DFT results

We ran transition-state theory on optB88-vdW//r2SCAN+rVV10 on MoO2Cl2 adsorbed on a full inhibitor layer of trimethoxy(propyl)silane (bound by Si(nPr)(OMe)3 → SiC5H13O2* + CH3O*; 1.3 per nm²), less one molecule per cell, on bare C54 TiSi<sub>2</sub>(001) surface (lateral cell area 1.57 nm², under 10 Pa of gas) (remark: not checked against measurements; the slab has a lower form; with estimated vibrations) and found that its log10 of the equilibrium site occupancy (fraction of sites) by the intact molecule at 400 °C, neglecting reactions is 0.0.

When an In atom (bonded to 5 O at 2.03 to 2.54 Å) in glassy InGaZnO<sub>4</sub> (quenched sample no. 5, free of defects) is calculated with LAK on r2SCAN geometries (remark: such values missed their lab check, which had only other elements; a learned potential made the glass), the ¹¹⁵In NMR quadrupolar coupling parameter C_Q is 185 MHz.

When an O atom (neighbours Ga at 1.82 Å (which has 4 O), Ga at 1.92 Å (5 O), Zn at 1.92 Å (4 O)) in a-In–Ga–Zn–O with cation ratio In:Ga:Zn = 2:1:2 (quenched sample no. 1, free of defects) is calculated with HSE06 ΔSCF on r2SCAN geometries (remark: not checked against measurements; a learned potential made the glass), the oxygen 1s core-level binding energy minus its mean value in the film without defects is 0.48 eV.

When a single gas-phase pair of neutral C and As atoms (collision treated classically, repulsive wall only, lowest state found, as a function of relative translational energy) is calculated with scalar-relativistic ωB97M-V (remark: not checked against measurements), the transport cross section at 100 eV is 2.28 Å², the transport cross section at 300 eV is 1.25 Å², the transport cross section at 1000 eV is 0.575 Å² and the transport cross section at 3000 eV is 0.242 Å².

When the Al-decorated Σ13 [-111](431) symmetrical tilt boundary in fcc copper (sitting substitutionally on Cu positions, solute excess counted as 1.02 solute atoms per nm²) is calculated with DFT-r2SCAN, the minimum Al–Cu separation is 2.51 Å, the Bader charge on the aluminum solute is 1.50 e and the increase in normal expansion over the pure, solute-free grain boundary is 0.03 Å.

We ran PBE0-D3(BJ)//ωB97X-D3(BJ) on the gas-phase ion-pair formation e⁻ + RhCp(C2H4)(CO) → Rh(C2H4)(CO)⁺ + Cp⁻ + e⁻ (remark: not checked against measurements; a ground state's spin is unsure) and found that its 0 K thermochemical limit for the reaction is 9.07 eV.

We ran CCSD(T)//ωB97X-D3(BJ) on gaseous SnF(OH)3 (name: fluorotrihydroxotin) (remark: not checked against measurements) and found that its vertical ionization energy is 12.27 eV, its adiabatic ionization potential is 11.27 eV, its vertical EA is 0.49 eV, its adiabatic electron affinity is 1.29 eV and its VDE of the anion is 3.09 eV.

We ran one-shot HSE06 on r2SCAN+rVV10 orbitals and geometries on a freestanding (11-20)-oriented α-Al<sub>2</sub>O<sub>3</sub> (corundum structure, R-3c) film 6 cation layers thick (indices for (a, b, c) = (4.8, 4.8, 13.0) Å, 4 H<sub>2</sub>O(ads) per 36 Å² on each side) (remark: not checked against measurements) and found that its total energy minus the energies of α-phase bulk (corundum, R-3c) and isolated H<sub>2</sub>O at 0 K is -46.3 meV per cation.

We ran r2SCAN+rVV10 on the reaction Si-CH3 + HF → Si-F + CH4 of one molecule with one Si-CH3 bond in porous low-k organosilicate glass (SiCOH) with two methyl groups per three Si atoms (simulated as Si<sub>27</sub>C<sub>18</sub>O<sub>45</sub>H<sub>54</sub>) (transition-state geometry for breaking one typical 1.83 Å bond joining the target Si (neighbors: 3 O, 1 C) to the leaving C (neighbors: 3 H, 1 Si, angles to this bond 110°, 110° and 112°)) (remark: the glass is a bond-switching model) and found that its partial charge of the attacked silicon from Bader analysis is 3.21 e, its AIM charge on the departing carbon atom is -0.71 e, its Bader charge q of the F from the incoming molecule is -0.79 e and its atoms-in-molecules (AIM) net charge of the transferred hydrogen is 0.48 e.

We ran RPBE//r2SCAN+rVV10 on the reaction O-H* + HfCp2Cl2 → O-Hf(C5H5)2Cl* + HCl (first ligand exchange) on hydroxylated monoclinic HfO2(-111), with 2.3 terminal OH and 2.3 bridging OH per nm² (1.31 nm² cell) (remark: r2SCAN+rVV10 missed its lab check on barriers; a higher saddle may lie on the way; a lower path may exist; no saddle was found; the reference surface relaxed to a lower form; the surface rearranged as it relaxed) and found that its activation energy relative to the initial point of the path is 0.78 eV.

When a Sc interstitial defect (Sc<sub>i</sub>) in elemental silicon (overall spin moment 1 μB when the defect charge is +2, 2 μB when it is +1) is calculated with DFT-HSE06 (remark: the spin is unsure; such energies were too low in their lab check), the vertical emission energy for radiative capture of an electron by the defect in charge state +2 is 0.53 eV, the vertical photoionization energy for electron emission from charge state +1 is 0.65 eV, the vertical optical emission energy, defect to valence band, charge +1 before capture is 0.49 eV and the vertical photoionisation energy for hole release from charge state +2 is 0.61 eV.

When an O atom (bonded to 3 In; 2.95 Å from the defect) at an O vacancy holding one H (charge -1; as H on metal; the missing O was bonded to 2 In and 1 Ga; nearest metals Ga at 2.0 Å, In at 2.7 Å, In at 3.0 Å, In at 3.1 Å and In at 3.4 Å) in amorphous In-Ga-Zn oxide (In:Ga:Zn = 10:1:1) is calculated with DFT-r2SCAN (remark: not checked against measurements; a learned potential made the glass; it may ionize in a larger cell; metals trap two of the electrons, and in HSE06 such forms are almost never as stable as charge +1; includes a lasting rearrangement of the glass; without the cell's charged background, about 0.2 eV higher per unit of positive charge; with the core hole its sign may differ), the initial-state O 1s core-level shift (CLS) from the mean O binding energy in the defect-free film is 0.67 eV and the ΔE<sub>B</sub>(O 1s, initial state) with respect to the same site in the defect-free cell is 0.66 eV.

We ran r2SCAN+rVV10 on an unsupported 5-cation-layer (111) slab cleaved from ferroelectric o-Hf<sub>0.5</sub>Zr<sub>0.5</sub>O<sub>2</sub> (Pca21) (P ∥ c, alternating Hf/Zr planes, 1 HCl(ads)/45 Å² on each face) (remark: not checked against measurements) and found that its mean bond length of Cl bound to 1 cation (at the polarization's positive face) is 2.47 Å, its mean Bader charge of Cl bound to 1 cation (at the polarization's positive face) is -0.69 e, its mean d(M–O_2c) at the P⁺ surface is 2.07 Å, its mean QTAIM charge of O with 2 nearest-neighbour cations at the polarisation's positive face is -1.31 e, its mean d(M–O_3c) at the P⁺ surface is 2.12 Å and its mean QTAIM charge of O with 3 nearest-neighbour cations at the polarisation's positive face is -1.32 e.

We ran ωB97M-V without VV10//ωB97X-D3(BJ) on gaseous Zr(tBu)Cl3 (name: (tert-butyl)trichlorozirconium) and found that its dipole moment is 2.36 D.

We ran ωB97M-V//ωB97X-D3(BJ) on the reaction RuClBr<sub>2</sub>⁺(g) → RuClBr(g) + Br⁺(g) (remark: not checked against measurements; a ground state's spin is unsure) and found that its dissociation energy at 0 K is 4.04 eV.

We ran DFT-r2SCAN on an In atom (with a share of the trapped electrons; neighbours O at 2.21, 2.27, 2.40 and 2.50 Å; nearest metal Zn at 2.63 Å; 2.54 Å from the defect) at interstitial H (charge -1; as a hydroxyl; nearest metals In at 2.5 Å, Zn at 2.7 Å, In at 2.7 Å, In at 2.8 Å and Zn at 3.1 Å) in amorphous In-Ga-Zn oxide (In:Ga:Zn = 3:1:1) (remark: not checked against measurements; a learned potential made the glass; it may ionize in a larger cell; metals trap two of the electrons, and in HSE06 such forms are almost never as stable as charge +1; without the cell's charged background, about 0.2 eV higher per unit of positive charge; with the core hole its sign may differ) and found that its initial-state In 1s core-level shift (CLS) from the mean In binding energy in the defect-free film is 0.52 eV and its ΔE<sub>B</sub>(In 1s, initial state) with respect to the same site in the defect-free cell is 0.44 eV.